Calculated properties

We ran PBEsol on the (110) surface plane of barium vanadium sulfide in No. 20 (22.9 Å film) and found that its magnetic moment is 0.09 μB/atom.
We ran HSE03 on a 2D sheet of manganese disulfide in No. 164 (2 layers) and found that its magnetic moment is 1.00 μB/atom.
We ran r²SCAN on a thin film exposing the (110) face of Ti<sub>6</sub>C<sub>5</sub> (about 9 Å thick, with Nb for the outermost Ti) and found that its magnetic moment is 0.08 μB/atom.
We ran PBEsol on the (100) surface plane of CaRhCoP<sub>2</sub> in No. 119 (5.8 Å film) and found that its magnetic moment is 0.00 μB/atom.
We ran HSE06 on the (100) surface plane of FeAuZn in No. 129 (11.8 Å film) and found that its magnetic moment is 1.00 μB/atom.
When the (010) surface plane of FeCo<sub>6</sub>Ga<sub>3</sub> in No. 11 (8.0 Å film) is calculated with vdW-DF-cx, the magnetic moment is 0.97 μB/atom.
When the (11-20) surface plane of copper chromium disulfide in No. 160 (3.5 Å film) is calculated with PBEsol, the magnetic moment is 0.75 μB/atom.
When alpha-Sr<sub>2</sub>CrO<sub>4</sub> is calculated with LDA, the magnetic moment is 0.26 μB/atom.
We ran PBEsol on Co<sub>11</sub>PbSi<sub>4</sub> in No. 221 and found that its magnetic moment is 0.75 μB/atom.
When the (010) surface of TbSeO3Cl in Pnma (3.5 Å film) is calculated with HISS, the magnetic moment is 1.00 μB/atom.
When the (100) surface of MgMnP in P4/nmm (7.4 Å film) is calculated with HSE06, the magnetic moment is 1.25 μB/atom.
When V2PdAu5 in I4/mmm is calculated with HSEsol, the magnetic moment is 0.80 μB/atom.
We ran HISS on the (001) surface of Ba2CuP2O8 in C2/m (13.2 Å film) (remark: not the ground state) and found that its magnetic moment is 0.08 μB/atom.
We ran LDA+U on neptunyl fluoride in No. 166 and found that its magnetic moment is 0.20 μB/atom.
We ran PBEsol on Ba2DySbS6 in Fm-3m and found that its magnetic moment is 0.50 μB/atom.
We ran PBEsol on Fe5Co6In in C2/m and found that its magnetic moment is 1.95 μB/atom.
We ran r²SCAN on the (11-20) surface of IrCo2NiGa4 in R-3m (6.2 Å film) and found that its magnetic moment is 0.30 μB/atom.
We ran PBEsol on a thin film exposing the (11-20) face of sodium titanium disulfide (about 10 Å thick, with Li for the outermost Na) and found that its magnetic moment is 0.05 μB/atom.
We ran PBEsol on MnFe3CoPd2Ni in C2/m and found that its magnetic moment is 1.77 μB/atom.
We ran LDA on the (11-20) surface plane of Ir<sub>3</sub>Co<sub>4</sub> in No. 166 (6.6 Å film) and found that its magnetic moment is 1.03 μB/atom.
When Mn<sub>2</sub>Rh<sub>2</sub>CoIrSi<sub>2</sub> in No. 115 is calculated with PBEsol, the magnetic moment is 1.23 μB/atom.
When the (11-20) surface plane of KPrTe<sub>2</sub> in No. 166 (4.6 Å film) is calculated with PBEsol+U, the magnetic moment is 0.50 μB/atom.
We ran r²SCAN on a (001) film of NiCu (about 12 Å thick, with Mn for the outermost Cu) and found that its magnetic moment is 0.81 μB/atom.
We ran PBEsol on a thin film exposing the (110) face of ErZn (about 7 Å thick, with Lu for the outermost Er) (remark: doubtful) and found that its magnetic moment is 0.42 μB/atom.
When the (10-10) surface of LiTl2TiCl6 in R-3 (8.0 Å film) is calculated with r²SCAN, the magnetic moment is 0.10 μB/atom.
When Mg4Zn3NiO8 in P3m1 is calculated with r²SCAN, the magnetic moment is 0.12 μB/atom.
When MnIr<sub>5</sub> in No. 65 is calculated with LDA, the magnetic moment is 0.28 μB/atom.
We ran PBEsol+U on Na<sub>6</sub>CrFeSi<sub>2</sub>C<sub>2</sub>O<sub>14</sub> in No. 6 (remark: not the ground state) and found that its magnetic moment is 0.31 μB/atom.
We ran LDA on the (110) surface of Co3PtNi2 in C2/m (9.7 Å film) and found that its magnetic moment is 1.17 μB/atom.
We ran PBEsol+U on MnNiV2O7 in C2 (remark: not the ground state) and found that its magnetic moment is 0.64 μB/atom.
When RbCrF6 in R-3 is calculated with rMS-RPBEl, the magnetic moment is 0.12 μB/atom.
We ran r²SCAN on the (100) surface plane of MnCo<sub>5</sub>Ga<sub>2</sub> in No. 139 (4.0 Å film) and found that its magnetic moment is 1.55 μB/atom.